Simulation summary

The reaction PH2C(CH3)3(g) → PHC(CH3)3* + H* (dissociative adsorption) at neighbouring atoms of two dimers in one row (bare Ge and bare Ge) on clean Ge(001)-2×1 (2.56 nm² cell) was studied in r2SCAN+rVV10, where its ZPE correction to the activation barrier, relative to the adsorbed state equals -0.13 eV, its zero-point correction to E_TS, with the separated reactants as the zero of energy equals -0.09 eV, its zero-point energy correction to the adsorption energy before reaction equals 0.04 eV and its zero-point correction to ΔE_rxn, from the separated reactants to the product equals -0.02 eV.